{"compound": "NiSiP₂(112̄0) slab", "space_group": "P3m1, trigonal", "system": "slab thickness = 3.4 Å", "method": "DFT-LDA", "remark": "doubtful: it includes the strain energy of another functional's geometry", "surface formation energy [J/m^2]": 1.13}
{"compound": "PtBr2I2", "space_group": "P-1", "system": "neutral I vacancy (site 1 of 2), 30-atom cell", "method": "HSE06+D3(BJ)", "net spin magnetic moment per cell [μ_B]": 1, "maximum local spin moment [μ_B]": 0.344}
{"compound": "CaRhP", "space_group": "I4₁md, tetragonal", "method": "DFT (PBEsol)", "C33 [GPa]": 209.9, "C44 [GPa]": 36.67, "VRH Poisson's ratio": 0.340, "polycrystalline longitudinal sound velocity [km/s]": 5.623, "S-wave velocity of the polycrystalline material [km/s]": 2.769, "θD^el [K]": 348.9}
{"compound": "Ga2PBi", "space_group": "I-42d", "system": "(110) surface, 4.2 Å film", "method": "WC", "calculated lowest direct bandgap [eV]": 1.471}